Computed values

PBE+D3(BJ) run on TaMo3S8 [P-6m2], +1.5% biaxial strain in the (0001) plane (remark: doubtful) finished: density of states within about 0.4 eV of the Fermi energy = 0.175 states/eV per atom
r²SCAN run on HfVAlC [P-6m2], P3m1 order with 0% unlike pairs finished: density of states within about 0.4 eV of the Fermi energy = 0.467 states/eV per atom